First-principles data

formula; system; method; remark; result
SiO dissociation step on Ni/Si-terminated NiSi(111) (SiO(a) → O(a) + Si(a)); -; rev-vdW-DF2; not checked against measurements; reaction energy relative to isolated adsorbed species, without coadsorbate interactions -0.16 eV
C2* → 2 C* on the Ru(10-15) surface; -; optB88-vdW//rev-vdW-DF2; not checked against measurements; reaction energy relative to isolated adsorbed species, without coadsorbate interactions 0.25 eV
W(110) (clean surface); "reaction Hf(OtBu)4 → C16H35HfO4* + H* (by C-H scission; Hf(OtBu)4 = tetrakis(tert-butoxo)hafnium) at a full inhibitor layer of ethanol (bound by EtOH → C2H5O* + ½ H2; 6.7 per nm²), less one molecule per cell,, 10 Pa gas pressure, 1.48 nm² cell"; transition-state theory on r2SCAN+rVV10; "not checked against measurements; an unconfirmed saddle; the inhibitors move aside, over an unknown barrier; the reference layer relaxed to a lower form; with estimated vibrations"; "activation energy for reaction out of the adsorbed state from the Arrhenius equation at 250 °C 1.77 eV; log10 of the forward prefactor in s⁻¹ at 250 °C, with the adsorbed state as the initial state 9.7; log10 of the rate constant from the adsorbed state in s⁻¹ at 250 °C -7.3; log10 of the backward rate constant (s⁻¹) at 250 °C 5.8; log10 of the reactive sticking probability at 250 °C -20.2"
amorphous SiO2 with 4.1 OH per nm²; "reaction O-H* + Ru(tmm)(CO)3 → O-Ru(CO)3(tmm·H)* (Ru(tmm)(CO)3 = tricarbonyl(trimethylenemethane)ruthenium) at a full inhibitor layer of (dimethylamino)trimethylsilane (bound by SiMe3(NMe2) + H* → SiC3H9* + C2H7N; 2.8 per nm²), less one molecule per cell,, 1.45 nm² cell, gas at 10 Pa"; transition-state theory on HSE06-D3(BJ)//r2SCAN+rVV10; "not checked against measurements; one patch of a glass that a learned potential made; the slab has a lower form; with estimated vibrations"; "activation energy for reaction out of the adsorbed state from the Arrhenius equation at 250 °C 1.70 eV; log10 of the rate constant from the adsorbed state in s⁻¹ at 250 °C -4.4; log10 of the backward rate constant (s⁻¹) at 250 °C 2.1; log10(r_fwd / s⁻¹) per site at 250 °C, reverse reaction neglected -12.7"
amorphous HfO₂ with 6.7×10¹⁴ OH/cm²; "reaction [C2H3O2]* + HfCp2Cl2 → Cl* + [C2H3O2]Hf(C5H5)2Cl* (HfCp2Cl2 = dichlorobis(cyclopentadienyl)hafnium) at a full inhibitor layer of acetic acid (bound by AcOH + OH* → C2H3O2* + H2O; 6.7 per nm²), 10 Pa gas pressure, 1.19 nm² cell"; transition-state theory on optB88-vdW//r2SCAN+rVV10; "not checked against measurements; a higher saddle may lie on the way; an unconfirmed saddle; one patch of a glass that a learned potential made; with estimated vibrations"; "activation energy for reaction out of the adsorbed state from the Arrhenius equation at 250 °C 1.34 eV; log10 of the rate constant from the adsorbed state in s⁻¹ at 250 °C -1.2; log10(r_fwd / s⁻¹) per site at 250 °C, reverse reaction neglected -4.9"
*Al(CH₃)₂ClF + *TiF₃ → *Ti(CH₃)F₃ + *Al(CH₃)ClF on Al-terminated Al₃Ti(110); -; harmonic transition-state theory on rev-vdW-DF2; this method missed its lab check on barriers; log10 of the reverse rate coefficient in s⁻¹ per surface site at 300 °C, for unit coverages of the reacting species -2.9
Sn_ad on free-standing puckered single-layer SnSe; -; rev-vdW-DF2; such values missed their lab check; "(0/-) thermodynamic transition level above the valence band edge 0.96 eV; (0/-) thermodynamic transition level below the conduction band edge 0.06 eV; position of the 0/-1 defect transition level relative to E_vac -3.58 eV"
beta-Si₃N₄; H–C defect pair (Hᵢ–C_Si), charge 0, spin 1/2, about Cs symmetry, nucleus: N with 1 C at 1.47 Å and 2 Si at 1.77 to 1.80 Å, 1.47 Å from the atom with the most spin, mean of 2 alike; HSE06; this charge is never the stable one; "¹⁴N isotropic hyperfine coupling constant 7.06 MHz; ¹⁴N dipolar HFCC A_dip (A∥ = A_iso + 2A_dip) 3.18 MHz; net spin within the atom's Voronoi cell 0.061 electrons; spin-up minus spin-down s occupation in the atom's PAW sphere 0.002 electrons; spin-up minus spin-down p occupation in the atom's PAW sphere 0.022 electrons"
[CdF(H₂O)₅]⁺(aq); singlet state, octahedral geometry; B3LYP-D4/C-PCM with no outer waters; -; largest harmonic wavenumber 3831 cm^-1
CHCHCHCHCC* + O* → CHCCHCHCC* + OH* step on the (110) surface of Mo; -; r2SCAN+rVV10//rev-vdW-DF2; not checked against measurements; reaction energy relative to isolated adsorbed species, without coadsorbate interactions 0.21 eV
4H-SiC; substitutional Ni on the Si site (Ni_Si), Si_h site, net magnetic moment 3 μB when the charge is -1 and 2 μB when it is -2; r2SCAN; such values missed their lab check; "lattice relaxation energy in charge state -1, starting from the relaxed structure of charge state -2 0.25 eV; Huang–Rhys factor for lattice relaxation after the charge-state change -2 → -1, evaluated in charge state -1 3.7; effective vibrational quantum ħΩ at charge -1 along the generalized coordinate Q between charge states -1 and -2 56 meV; lattice relaxation energy in charge state -2, starting from the relaxed structure of charge state -1 0.25 eV; Huang–Rhys factor for lattice relaxation after the charge-state change -1 → -2, evaluated in charge state -2 3.7; effective vibrational quantum ħΩ at charge -2 along the generalized coordinate Q between charge states -1 and -2 56 meV"
gaseous trisilane (Si3H8); Si atom (bonded to 2 H and 2 Si), isolated molecule; r2SCAN on r2SCAN+rVV10 geometries; -; "atoms-in-molecules (AIM) charge on Si in the ground state 1.38 e; Q_Bader of Si (final state, incl. core-hole charge) -0.01 e"